{"compound": "beta-tin nitride", "space_group": "P6_3/m", "system": "(0001) facet, 8.6 Å film", "method": "GGA-PBEsol", "conduction band minimum below the vacuum level [eV]": 5.75}
{"compound": "stishovite (SiO2)", "space_group": "P42/mnm", "system": "(110) surface, 14.8 Å film", "method": "HSE06@PBE", "conduction band minimum below the vacuum level [eV]": 3.36, "measured": "SiO2 (amorphous): electron affinity 0.9 eV (300 K, approximate)"}
{"compound": "CsI3", "space_group": "Pnma", "system": "(001) surface, 5.0 Å film", "method": "r²SCAN", "conduction band minimum below the vacuum level [eV]": 3.93}
{"compound": "SbAsO4", "space_group": "P2_1/m", "system": "nanosheet, 2 layers", "method": "r2SCAN+rVV10", "conduction band minimum below the vacuum level [eV]": 2.80}
{"compound": "GaS (gallium(II) sulfide)", "system": "Se on the S site in a sheet, 1 in 18", "method": "GGA-PBE", "conduction band minimum below the vacuum level [eV]": 3.38}
{"compound": "AlB2N3", "space_group": "Cm", "system": "(010) facet, 6.6 Å film", "method": "GGA-PBE", "conduction band minimum below the vacuum level [eV]": 2.84}
{"compound": "PbSiC2", "space_group": "R3m", "system": "(11-20) facet, 3.4 Å film", "method": "GGA-PBEsol", "conduction band minimum below the vacuum level [eV]": 4.22}
{"compound": "In2Ga2PAs3", "space_group": "R3m", "system": "(11-20) facet, 8.2 Å film", "method": "r²SCAN", "conduction band minimum below the vacuum level [eV]": 3.86}